rVV10 predicts that Ti2GeSSe5 (P3m1) has a ΔEf of -0.78 eV/atom.

DFT-r2SCAN predicts that Lu2Pd2Ge (Immm) has a mass density of 10.82 g/cc, a mean distance to the closest neighbouring atom of 2.700 angstrom, a lattice parameter along the a axis of 4.330 angstrom, a b of 5.528 angstrom, a unit-cell parameter c of 8.146 angstrom and an average of the 15 shortest interatomic distances from the Lu site of 3.223 angstrom.